Within DFT-r2SCAN, 3R-YCuO₂ is found to have an ε_elec from r2SCAN of 4.63.

GeF2 (Pnma) was studied in DFT-r2SCAN, where its ε_elec from r2SCAN equals 2.85.

Within DFT-r2SCAN, RbAlSiTe₄ (Ama2) is found to have an ε_elec from r2SCAN of 5.42.

Within DFT-r2SCAN, SbS2 (C2/m) is found to have an ε_elec from r2SCAN of 8.30.

CsKCu₂O₂ (Amm2) was studied in DFT-r2SCAN, where its ε_elec from r2SCAN equals 3.81.

Within DFT-r2SCAN, H₃SI (R3m) is found to have an ε_elec from r2SCAN of 4.31.

Within DFT-r2SCAN, MgIn₂Si₂O₈ (P2₁/c) is found to have an ε_elec from r2SCAN of 3.07.

BaSn(BO3)2 (R-3) was studied in DFT-r2SCAN, where its ε_elec from r2SCAN equals 3.05.

Within DFT-r2SCAN, CuAlSi₂As₄ (I4̄) is found to have an ε_elec from r2SCAN of 12.04.

TlZnCrO₄(OH) (Pnma) was studied in DFT-r2SCAN, where its ε_elec from r2SCAN equals 5.07.

LiAs3O4Cl2 (P1) was studied in DFT-r2SCAN, where its ε_elec from r2SCAN equals 4.15.

Within DFT-r2SCAN, PbZnVO4(OH) (P212121) is found to have an ε_elec from r2SCAN of 4.66.

Within DFT-r2SCAN, Cs2Nb3TcO12 (Pmn21) is found to have an ε_elec from r2SCAN of 4.97.

Mg₃P₂ (P3̄m1) was studied in DFT-r2SCAN, where its ε_elec from r2SCAN equals 7.83.

Within DFT-r2SCAN, Cu₃NbO₄ (Cmmm) is found to have an ε_elec from r2SCAN of 7.21.

RaC4O4 (I41/a) was studied in DFT-r2SCAN, where its ε_elec from r2SCAN equals 3.16.